Computed values

Within r2SCAN+rVV10, the (11-20) surface of La2FeSnO6 (R-3) (11.6 Å film) (remark: not the ground state; doubtful: it includes the strain energy of another functional's geometry) is found to have a surface energy of 0.91 J/m2.

The (100) surface of YIrSi3 (I4mm) (8.3 Å film) was studied in hybrid DFT (HSE06) (remark: doubtful: it includes the strain energy of another functional's geometry), where its surface energy equals 1.38 J/m2.

The (10-10) surface of Sc3IrRh2Sn3 (P-62m) (19.2 Å film) was studied in DFT (r2SCAN), where its surface energy equals 1.47 J/m2.

Within AM05, a NiPt2Fe(100) slab (I-4m2) (5.6 Å thick layer) (remark: doubtful: it includes the strain energy of another functional's geometry) is found to have a surface energy of 2.54 J/m2.

a V2TaN(010) slab (C2/m) (4.4 Å thick layer) was studied in TM (remark: doubtful: it includes the strain energy of another functional's geometry), where its surface energy equals 2.73 J/m2.

The (10-10) surface of Ru5Ir (P-62m) (4.0 Å film) was studied in SCAN+rVV10 (remark: doubtful: it includes the strain energy of another functional's geometry), where its surface energy equals 3.67 J/m2.

Within r2SCAN+rVV10, a GaInV4C2(11-20) slab (P-6m2) (5.9 Å thick layer) (remark: doubtful: it includes the strain energy of another functional's geometry) is found to have a surface energy of 2.77 J/m2.

a Zn2Zr3La2(11-20) slab (R3m) (12.7 Å thick layer) was studied in r2SCAN+SOC (remark: doubtful: it includes the strain energy of another functional's geometry), where its surface energy equals 1.22 J/m2.

Within hybrid DFT (HSE06), the (11-20) surface of La2FeCoO6 (R-3) (8.2 Å film) is found to have a surface energy of 1.05 J/m2.

a GaIn4As3Sb2(010) slab (Cm) (6.6 Å thick layer) was studied in DFT (r2SCAN), where its surface energy equals 0.53 J/m2.

The (001) surface of Ti4Nb3 (I4/mmm) (11.1 Å film) was studied in hybrid DFT (HSE06) (remark: doubtful: it includes the strain energy of another functional's geometry), where its surface energy equals 2.62 J/m2.

Within HISS, a GaLiO2(110) slab (I-42d) (6.3 Å thick layer) (remark: doubtful: it includes the strain energy of another functional's geometry) is found to have a surface energy of 1.42 J/m2.

an AlCu2Pt(010) slab (C2/m) (6.9 Å thick layer) was studied in hybrid DFT (HSE06) (remark: doubtful: it includes the strain energy of another functional's geometry), where its surface energy equals 1.88 J/m2.

a TiZnLa2O6(010) slab (P21/c) (11.2 Å thick layer) was studied in HSE12s (remark: doubtful: it includes the strain energy of another functional's geometry), where its surface energy equals 1.12 J/m2.

a SnGa2ZnSr(100) slab (Imm2) (4.5 Å thick layer) was studied in HISS (remark: doubtful: it includes the strain energy of another functional's geometry), where its surface energy equals 0.67 J/m2.

a Tl2S2Te(110) slab (Cmc21) (11.9 Å thick layer) was studied in DFT (r2SCAN), where its surface energy equals 0.19 J/m2.

a MnBaAs2O8(100) slab (C2/m) (8.1 Å thick layer) was studied in SevenNet-0 (machine-learned potential) (remark: not the ground state), where its surface energy equals 1.24 J/m2.

a rutile SnO2(101) slab (P42/mnm) (10.7 Å thick layer) was studied in WC (remark: doubtful: it includes the strain energy of another functional's geometry), where its surface energy equals 1.58 J/m2.

The (010) surface of Ga5PSb4 (Imm2) (10.6 Å film) was studied in PET-OMat-S+D3(BJ) (machine-learned potential), where its surface energy equals 0.72 J/m2.

Within SevenNet-0 (machine-learned potential), a PdPt2Ca4(10-11) slab (R-3m) (8.3 Å thick layer) is found to have a surface energy of 0.63 J/m2.

a Pd2SrSi2(100) slab (I4/mmm) (10.7 Å thick layer) was studied in hybrid DFT (HSE06) (remark: doubtful: it includes the strain energy of another functional's geometry), where its surface energy equals 1.03 J/m2.

Within r2SCAN+D3(BJ), a PdPt5Ge2Si(010) slab (Amm2) (22.8 Å thick layer) (remark: doubtful: it includes the strain energy of another functional's geometry) is found to have a surface energy of 1.80 J/m2.

Within DFT (PBEsol), the (100) surface of NiAu2In (I4/mmm) (8.1 Å film) is found to have a surface energy of 1.20 J/m2.

Within DFT (LDA), an AlCu2Co2(001) slab (I4/mmm) (14.2 Å thick layer) (remark: doubtful: it includes the strain energy of another functional's geometry) is found to have a surface energy of 2.45 J/m2.

Within r2SCAN+rVV10, a Sn4Rh3(100) slab (C2/m) (6.3 Å thick layer) (remark: doubtful: it includes the strain energy of another functional's geometry) is found to have a surface energy of 1.79 J/m2.

a ZrF4(001) slab (P21/c) (15.3 Å thick layer) was studied in MACE-MPA-0 (machine-learned potential), where its surface energy equals 0.41 J/m2.

Within DFT (r2SCAN), a marcasite-type OsTe2(100) slab (10.5 Å thick layer) is found to have a surface energy of 1.68 J/m2.

a Cu6Au5Mn(001) slab (Immm) (5.9 Å thick layer) was studied in DFT (r2SCAN), where its surface energy equals 1.27 J/m2.

Within DFT (PBEsol), an In2PSb(110) slab (Amm2) (9.1 Å thick layer) is found to have a surface energy of 0.34 J/m2.

Within DFT (r2SCAN), a NiCo4(001) slab (Immm) (6.1 Å thick layer) (remark: doubtful: it includes the strain energy of another functional's geometry) is found to have a surface energy of 2.66 J/m2.

Within N12, the (010) surface of VMo3 (Immm) (10.9 Å film) (remark: doubtful: it includes the strain energy of another functional's geometry) is found to have a surface energy of 3.11 J/m2.

an Ir2NpSi2(100) slab (P4/nmm) (8.2 Å thick layer) was studied in DFT (PBEsol) (remark: not the ground state), where its surface energy equals 1.99 J/m2.